| Compound | Method | Energy of the singlet state above the triplet [eV] |
|---|---|---|
| negatively charged NV center in diamond with back-site silicon and isotopic abundances of 0.5% ¹³C and 10% ²⁹Si | r²SCAN broken-symmetry total energies | 0.25 |
| NV⁻ center in 3C-SiC with one Sn and two Ge cap atoms under (+1.6, +0.4, 0)% strain | r²SCAN energies of spin-polarised determinants | 0.13 |